First-principles data

According to r²SCAN-D4//PBE0-D3(BJ), the gas-phase reaction Si(NMe2)3(OAc) → Si(NMe2)3 + OAc (remark: not checked against measurements) has a BDE at 298 K of 469.7 kJ mol⁻¹. According to r²SCAN, polar Pca2₁ HfO$_{2}$ with cation-site fractions of 6.25% In and 6.25% Ta (no applied stress, one SQS realization with cell contents Hf$_{28}$In$_{2}$Ta$_{2}$O$_{64}$) has a tr(ε^S)/3 (static, relative) of 22.1, a static relative permittivity ε$_{r}$ along the long axis a at constant strain of 19.5, a κ along b (static, fixed strain) of 24.2 and an ε$_{c}$ at fixed strain (static, polar axis) of 22.6. At the DD-PBE0 on HSE06 geometries level, Ge on Si's site next to Ge on Si's site in alpha-quartz SiO2 in P3221 (charge -1, spin 1/2, about C1 symmetry, nucleus: Ge with 4 O at 1.79 to 1.92 Å, part of the defect and with the most spin) (remark: this charge is never the stable one; the isotropic part lacks core polarization) shows an isotropic component of the germanium-73 hyperfine tensor of -642 MHz and an anisotropic ⁷³Ge hyperfine coupling constant b (A∥ = a + 2b) of -13.0 MHz. At the a mean-field microkinetic model on optB88-vdW//rev-vdW-DF2 (worse than guessing on published processes) level, thermal ALD of Mo3Si on Si-terminated Mo3Si(110) from MoH2Cp2, then SiH4 (doses: 10 Pa for 2 s then 100 Pa for 10 s, with 5 s purges) (remark: this model missed its lab check; growth from the precursor alone may be false; the model has no sink for the precursor's carbon, so any that stays limits growth; no growth of Mo3Si, with solid SiC favoured; that may be false, as this functional puts deposition too far uphill; not yet steady) shows a net growth per cycle of molybdenum at a deposition temperature of 400 °C of 0.0092 atoms/nm² and a net growth per cycle of silicon at a deposition temperature of 400 °C of 0.018 atoms/nm². According to r²SCAN-D4//ωB97X-D3(BJ), the reaction CoCl$_{2}$(NH$_{3}$)(g) + e⁻ → CoCl(NH$_{3}$)(g) + Cl⁻(g) (remark: not checked against measurements) has a thermochemical threshold E$_{th}$(0 K) of 0.07 eV. According to PBE0-D3(BJ), the gas-phase reaction PbH4 → PbH2 + H2 has an imaginary frequency of the transition state (absolute value) of 1194 1/cm, a shortest Pb-H distance in the transition state (breaking bond) of 1.758 Å, a longest Pb-H distance in the transition state (breaking bond) of 1.954 Å and a R(H-H) at the transition state, bond formation of 1.527 Å. According to r²SCAN with HSE06 band edges + a polaron self-interaction correction, Y on Zr's site in HfZrO4 in P21 (an ordered alloy) (remark: a charge may not be stable; such peaks were too low in GaN; this method missed its lab check on levels) has an emission maximum assuming radiative electron capture by a center of charge 0 of 3.91 eV. According to r²SCAN+rVV10, antipolar o-HfO$_{2}$ (Pbca) with 3.12% Sr cation substitution compensated by 1.56% vacancies on the O sublattice (lattice-matched to the polar phase's (111) plane under +2% biaxial strain, own minimum-energy orientation, cation disorder from a single Hf$_{31}$SrO$_{63}$ SQS) has a Q$_{Bader}$(Sr), mean of 1.61 e, a Q$_{Bader}$(Hf), mean of 2.73 e and a Q$_{Bader}$(O), mean of -1.37 e. According to r²SCAN, an extra Ru atom in amorphous Al2SiO5 (Fermi level at mid-gap) (remark: not checked against measurements; a learned potential made the glass; a higher charge may be more stable) has a q of the most stable charge state of 0.00 e. At the r²SCAN on r²SCAN+rVV10 geometries level, a Br atom (bonded to Hf, and to 3 Ru of the surface; one of 2 alike) of intact adsorbed HfBr4 on adsorbate-free Ru (0001) facet (areal coverage of 0.99 per square nanometer) shows a Br Bader charge (ground state) of -0.47 e, a net Bader charge of the core-ionized bromine atom, core-hole charge included of -0.02 e and a screening electrons gained by the adsorbate with the core hole (Bader count, which overstates charge transfer) of 0.67. According to HSE06-D3(BJ)//r²SCAN+rVV10 with a CCSD(T) cluster correction, the etch step (*Si)(*SiH)2SiH + HF(g) → (*Si)(*SiH)SiHF + *SiH2 (HF breaking the Si-Si chain bond) on H-covered Si(110) with one adatom bound to each topmost Si (A$_{cell}$ = 1.25 nm²) (remark: r2SCAN+rVV10 missed its lab check on barriers) has an activation barrier relative to the adsorbed reactants of 2.26 eV, an energy of the transition state with respect to the infinitely separated reactants of 2.16 eV and an energy barrier for the reverse reaction of 2.34 eV. According to DFT-LDA, Al$_{0.75}$Sc$_{0.25}$N (wurtzite), Ga content 16.7% of cation sites (Al$_{28}$Sc$_{12}$Ga$_{8}$N$_{48}$ SQS (one configuration), (0001) film strained biaxially by 0%, homogeneous +P to -P or reverse switching through the layered hexagonal structure) (remark: not checked against measurements) has a polarization reversal barrier of 295.2 meV per formula unit and an energy offset of the reversed-polarization state from the starting state, without dopant migration of 4.2 meV per formula unit. According to ωB97M-V//ωB97X-D3(BJ), the dissociation of GeFBr$_{2}$⁻ into GeFBr⁻ and Br in the gas phase (remark: not checked against measurements) has a dissociation energy D_0 of 3.85 eV. According to CCSD(T)//ωB97X-D3(BJ), gaseous Se(SiMe3)Cl (name: chloro(trimethylsilyl)selenium) (remark: not checked against measurements) has a first vertical ionization energy of 8.71 eV, an AIE of 8.45 eV, an EA_v of 0.31 eV, an adiabatic electron affinity of 1.75 eV and an anion VDE of 3.06 eV. At the RPBE//rev-vdW-DF2 level, the reaction 2 Ru(s) + B2H6(g) → 2 RuB(s) + 3 H2(g) (remark: not checked against measurements) shows an electronic energy change of the reaction, ΔE of -1.03 eV, a reaction free energy at 200 °C with each gas at 1 bar of -2.35 eV, a reaction free energy at 300 °C with each gas at 1 bar of -2.55 eV and a reaction free energy at 400 °C with each gas at 1 bar of -2.76 eV. At the RPBE level, Cl substituting for Al at the (101)[010] symmetric tilt grain boundary in θ-CuAl$_{2}$ (solute concentration per unit boundary area: 1.08 nm⁻²) (remark: not checked against measurements; a lower structure of the clean boundary exists) shows a segregation energy from the same sort of site in bulk CuAl$_{2}$ (negative if bound) at the most stable site of -1.04 eV. At the LAK on r²SCAN geometries level, an O atom (bonded to 2 In and 2 Zn at 2.02 to 2.20 Å) in a-InGaZnO$_{4}$ (cooling rate 3 K/ps) (defect-free, melt-quenched sample 3) (remark: such values missed their lab check; a learned potential made the glass) shows a ¹⁷O C_Q of 1.30 MHz. At the ωB97M-V//ωB97X-D3(BJ) level, the dissociation of BH$_{2}$(NCO)⁻ into BH(NCO)⁻ and H in the gas phase (remark: not checked against measurements; a ground state's spin is unsure) shows a dissociation energy D_0 of 3.93 eV. At the ωB97M-V//r²SCAN+rVV10 level, the reaction N-AlMeCl* + NH3 → N-AlCl(NH2)* + CH4 (co-reactant's ligand exchange; following N-H* + AlMe2Cl → N-AlMeCl* + CH4; the grafted Al is bonded to one N and one NH2 of the surface) on AlN(10-10), with one NH2 on each top Al and one H on each top N (0.93 nm² cell) (remark: not checked against measurements) shows an adsorption energy prior to reaction, negative for binding of -0.43 eV, an overall reaction energy, from separated reactants to separated products of -1.04 eV, a reaction energy for the lowest-energy site found, between separated reactants and separated products of -1.09 eV, an energy of the adsorbed products relative to the separated reactants, before desorption of -1.28 eV and an energy of desorption of the gaseous product of 0.24 eV. At the harmonic transition-state theory on r²SCAN+rVV10//rev-vdW-DF2 level, the H-transfer step from adsorbed CH$_{3}$CH$_{2}$CH$_{2}$C to the Ir(111) surface, CH$_{3}$CH$_{2}$CH$_{2}$C* → CH$_{3}$CH$_{2}$CHC* + H* (remark: the same calculation in rev-vdW-DF2 missed its lab check on barriers) shows a log10 k$_{fwd}$ (s⁻¹) at 200 °C of 7.1, a log10 k$_{fwd}$ (s⁻¹) at 300 °C of 8.1, a log10 k$_{fwd}$ (s⁻¹) at 400 °C of 8.8 and a log10 of the site-normalized backward rate constant in s⁻¹ at unit coverages, 300 °C of 6.2. According to RPBE//r²SCAN+rVV10, the etch step *AlF + *F → AlF2(g) (the Al is an adatom, and takes F from the terrace) on Al(111) with 0.9 F per nm² on its terrace (1.10 nm² cell) (remark: not checked against measurements; the initial surface has a lower form; the open-shell product is less sure) has a reaction energy including product desorption of 1.03 eV. At the PBEsol ΔSCF on r²SCAN+rVV10 geometries level, an O atom (in C5H7O2; bonded to C, and to Mg of the surface; accepting an H bond from O; one of 2 alike) of reacted acetylacetone (enol) (split into C5H7O2 (on Mg) and H (on O)) on pristine MgO(100) (areal coverage of 0.71 per square nanometer) (remark: other products may be lower) shows an O 1s binding energy (referenced to the vacuum level of the adsorbate-free surface, calibrated to one measured line) of 535.57 eV and an O 1s binding energy shift relative to the substrate peak of 1.53 eV. According to harmonic transition-state theory on RPBE//rev-vdW-DF2, TiBr$_{4}$(ads) → TiBr$_{3}$(ads) + Br(ads) on Al-terminated γ-TiAl(110) (remark: may include the slab's own magnetism) has a log10 of the site-normalized backward rate constant in s⁻¹ at unit coverages, 300 °C of 10.4. According to PBE0-D3(BJ)/SMD//B3LYP-D4 with no outer waters, the aqueous conversion of [Fe(C2H8N2)(OH)(H2O)3]²⁺ (octahedral, sextet, ligand bound by 2 amine N) to [Fe(C2H8N2)(OH)(H2O)2]²⁺ (trigonal bipyramidal, sextet, ligand bound by 2 amine N) (balanced by liquid water; ligand, in any protonation state: ethylenediamine) (remark: not checked against measurements) has a standard Gibbs energy change at 25 °C of 16.4 kJ mol⁻¹.